First-principles data

## monoclinic Si$_2$CGe [No. 6], $\mathrm{v_{Ge}}$[0] (site 3 of 3), pure-element reservoirs, 24-atom supercell
DFT (LDA) results
remark: doubtful: it includes the strain energy of another functional's geometry
formation enthalpy: 1.38 eV